crystal	method	remark	specific resistance [fΩ m²]	mean electron reflection probability [%]	Landauer conductance per area [×10¹⁵ S/m²]
(11-25) boundary between twin-related grains of WC-type TaN	LAK + Landauer transport	the same calculation in r2SCAN missed its lab check on pure metals' clean boundaries; sensitive to the cell, as the crystal has few channels	447	89.8	0.002008